| compound | symmetry | functional | bulk modulus K [GPa] |
|---|---|---|---|
| HgPbSe2 | P4/mmm | vdW-DF2 | 39 |
| Al4Te2SeS | P3 | PET-MAD-S 1.6+D3(BJ) (machine-learned potential) | 24 |